Computed values

* a-SiO2 with a surface OH coverage of 4.1 per nm², reaction O-H* + Ru(EtCp)(dmpd) → O-Ru(EtCp)* + Hdmpd (Ru(EtCp)(dmpd) = (2,4-dimethylpentadienyl)(ethylcyclopentadienyl)ruthenium) at a full inhibitor layer of trimethoxy(propyl)silane (bound by Si(nPr)(OMe)3 + H* → SiC5H13O2* + CH4O; 2.8 per nm²), 10 Pa gas pressure, 1.45 nm² cell: transition-state theory on HSE06-D3(BJ)//r²SCAN+rVV10 (remark: not checked against measurements; from a constrained structure, not a true saddle; one patch of a glass that a learned potential made; the slab has a lower form; with estimated vibrations) Arrhenius activation energy of the reaction from the adsorbed state (250 °C) 4.32 eV, log10 of the rate constant of the reaction from the adsorbed state in s⁻¹ (250 °C) -28.3, log10 of the reaction probability per collision (250 °C) -41.8